Q: What does OFR2 give for orthorhombic BaBiPZn₂ (#22) (remark: doubtful: it includes the strain energy of another functional's geometry)?
A: The mixing energy relative to BaZn₂Bi₂ and BaZn₂P₂ in the I4/mmm structure is 78.92 meV atom⁻¹.